compound & space group & system & theory & principal value of the isotropic elastic dipole tensor, P, for q = -1 and EF = E_VBM (positive = expansive) [eV] \\
\hline
diamond cubic Si & Fd-3m & Fe on Si's site, in its lowest form at each charge & r²SCAN & 1.0 \\